First-principles data

When Pd3AuSb8(0001) [R-3] (7.5 Å film) is calculated with DFT (PBEsol), the density of electronic states g(E) within roughly 0.2 eV on either side of the Fermi level is 0.593 states/eV per atom. When Cs2PdSb2(010) [Cmcm] (22.6 Å film) is calculated with HLE17, the valence band maximum below the vacuum level is 2.87 eV. We ran DFT (PBEsol) on Na2TlNbO4 [I-42m] and found that its unit-cell edge length a is 5.879 Å, its unit-cell parameter c is 7.536 Å, its calculated density is 5.193 g/cm3, its ⟨d_NN⟩ is 2.086 Å and its minimum atomic pair distance r_min is 1.846 Å. We ran DFT (PBEsol) on La2GaAl2Ge [P-6m2] and found that its volume per atom is 23.3 A^3/atom. When ScHf2Zn9 [C2/m] is calculated with SevenNet-0 (machine-learned potential), the ΔH_f is -0.25 eV/atom. When the (110) surface of Cr5Al [P4/mmm] (8.1 Å film) is calculated with DFT (PBEsol) (remark: doubtful), the surface energy is 3.00 J/m2. We ran r2SCAN meta-GGA on a neutral Al antisite on the Ga site (Al_Ga) in Sr5Ga2Al3Sn [P-6m2] (33-atom cell) and found that its average outward breathing displacement of the defect's nearest neighbours is 0.012 Å and its maximum atomic displacement in the host lattice is 0.053 Å. We ran LDA+SOC on AuCu3-type UIr3(111) (6.9 Å film) and found that its vacuum work function is 4.63 eV. We ran DFT (PBEsol) on a thin film exposing the (010) face of Ag2Cu2TeO6 (about 9 Å thick (on the ordered crystal's own axes), with Zn for the outermost Cu) (remark: doubtful) and found that its largest local spin magnetic moment μ_spin is 0.559 μ_B. We ran r2SCAN+SOC on Mg4Pt2GaSi(11-20) [P-6m2] (10.8 Å film) and found that its density of electronic states g(E) within roughly 0.2 eV on either side of the Fermi level is 0.264 states/eV per atom. When a free-standing 2D crystal of tungsten telluride is calculated with r2SCAN+rVV10, the theoretical band gap is 1.11 eV. We ran BEEF-vdW on Ti2TaNb8 [C2/m] and found that its density of electronic states g(E) within roughly 0.4 eV on either side of the Fermi level is 1.507 states/eV per atom. We ran PBEsol+DMFT on Fe2PtPdNi2(110) [P4/mmm] (5.6 Å film) and found that its largest persistent d-electron local moment in the paramagnet is 2.881 μ_B and its largest unscreened (instantaneous) d-shell local moment is 2.987 μ_B. When P substituting for B (P_B) (site 2 of 3) in Mg2Al3B10 [P6/mmm] (2.5% P) is calculated with DFT (PBEsol), the density of electronic states g(E) within roughly 0.4 eV on either side of the Fermi level is 0.103 states/eV per atom. We ran DFT (PBEsol) on BaAu4As2(100) [C2/m] (4.0 Å film) and found that its surface energy is 0.68 J/m2. We ran r2SCAN+D3(BJ) on a free-standing 2D crystal of In2Ga4Te5Se [Cm] (2 layers) and found that its energy of cleavage is 0.26 J/m2. We ran PET-OMat-S (machine-learned potential) on Ti substituting for vanadium (Ti_V) (8-fold site) in V5BGe3 [P6_3/mcm] (1 in 20) and found that its substitution energy E_sub is -0.41 eV. We ran HSE06 hybrid DFT on Mn2HfZr2S8 [C2/m] and found that its volume per atom is 21.9 A^3/atom. When zinc telluride(110) [F-43m] (17.1 Å film) is calculated with HSE06@PBE, the E_vac − E_CBM is 3.26 eV. When ZnTe (F-43m) is measured, the electron affinity is 3.5 eV (approximate value). We ran HSE06 hybrid DFT on the (001) surface of PbSeO4 [P21/c] (10.5 Å film) and found that its surface energy is 0.21 J/m2. When FePd6Zn5(100) [C2/m] (6.5 Å film) is calculated with PBEsol+SOC, the magnetic moment per atom is 0.30 μB/atom. When a neutral Cu interstitial in CuHg2GaTe4 [I-4] (32-atom cell, from the pure elements) is calculated with r2SCAN+SOC (remark: doubtful: it includes the strain energy of another functional's geometry), the defect formation energy is 1.23 eV. When YCo4Sn2Ge4 [I-42m] is calculated with DFT-LDA, the density of electronic states g(E) within roughly 0.4 eV on either side of the Fermi level is 0.514 states/eV per atom. We ran DFT (PBEsol) on MoRu2Si(110) [P4/mmm] (4.0 Å film) and found that its density of electronic states g(E) within roughly 0.2 eV on either side of the Fermi level is 1.110 states/eV per atom. We ran DFT (PBEsol) on the (10-10) surface of YPtNi [P-62m] (5.9 Å film) and found that its surface energy is 1.80 J/m2. We ran r2SCAN meta-GGA on AgAu7CuSn2 [Cm] and found that its volume per atom is 18.7 A^3/atom. We ran DFT (PBEsol) on As substituting for S (As_S) in Sc2CS [P6_3/mmc] (1 in 8) and found that its substitution energy E_sub is 2.69 eV. When Sn substituting for As (Sn_As) (site 1 of 2) in ordered GaAs0.75Sb0.25 [Pmm2] (1 in 12) is calculated with DFT-LDA (remark: doubtful: it includes the strain energy of another functional's geometry), the substitution energy E_sub is 1.08 eV. We ran DFT (PBEsol) on the (11-20) surface of RuCo2Ag [P3m1] (5.3 Å film) and found that its magnetic moment per atom is 0.92 μB/atom. We ran HSE06 hybrid DFT on the (0001) surface of Sc3Rh2 [P-3m1] (5.5 Å film) and found that its density of electronic states g(E) within roughly 0.2 eV on either side of the Fermi level is 0.471 states/eV per atom. We ran HLE17 on Rb3RhCl2F4 [C2/m] (remark: doubtful) and found that its electron band mass is 6.91 m_e. When a neutral vanadium antisite on the Mo site in V2MoCr [P4/mmm] (32-atom cell, from the pure elements) is calculated with PET-OMat-S (machine-learned potential), the defect formation energy is 0.09 eV.